* amorphous Al2O3 with 7.2 OH per 100 Å² of surface, (1-ethyl-1,4-cyclohexadiene)(ethylbenzene)ruthenium adsorbed, slab cell with a surface area of 1.11 nm²: optB88-vdW//r2SCAN+rVV10 (remark: not checked against measurements; one patch of a glass that a learned potential made; the slab has a lower form) adsorption energy of the intact molecule, negative when bound -1.43 eV
* Si(100)-(2×1), with one H on each dimer atom, bis(ethylcyclopentadienyl)ruthenium adsorbed on a full inhibitor layer of butylphosphonic acid (bound by BuPO3H2 + H* → PC4H10O3* + H2; 5.1 per nm²), 1.18 nm² cell: r2SCAN+rVV10 (remark: not checked against measurements) adsorption energy of the intact molecule, negative when bound -0.61 eV
* amorphous HfO2 with 6.7 OH per nm², acetylacetone (enol) adsorbed, 1.19 nm² cell: rev-vdW-DF2//r2SCAN+rVV10 (remark: not checked against measurements; one patch of a glass that a learned potential made) adsorption energy of the intact molecule, negative when bound -1.16 eV
* bare W(110) slab, (cyclopentadienyl)trimethoxohafnium adsorbed on a full inhibitor layer of butanethiol (bound by BuSH → C4H9* + S* + ½ H2; 2.7 per nm²), slab cell with a surface area of 1.48 nm²: optB88-vdW//r2SCAN+rVV10 (remark: not checked against measurements) adsorption energy of the intact molecule, negative when bound -1.06 eV